Calculations on Na2HgO2 (space group I4/mmm) (-4.5% biaxial strain in the (001) plane) with PBE+D3(BJ) yield an E_strained − E_unstrained of 22.79 meV per atom and a half-trace of the in-plane stress tensor (compression negative) of -5.667 GPa.
Calculations on Mg2SiO4 (space group Fd-3m) (-1.6% biaxial strain in the (001) plane) with PBEsol yield an E_strained − E_unstrained of 6.034 meV per atom and a half-trace of the in-plane stress tensor (compression negative) of -6.279 GPa.
Calculations on Mg2Si (space group Fm-3m) (+3% uniaxial strain along [111], other dimensions held) with PBEsol yield an E_strained − E_unstrained of 6.522 meV per atom and a uniaxial stress (+ tensile, − compressive) of 3.184 GPa.
With GFN1-xTB (tight binding), we obtain for Ir (-3% biaxial strain in the (001) plane) an E_strained − E_unstrained of 35.67 meV per atom and a half-trace of the in-plane stress tensor (compression negative) of -13.36 GPa.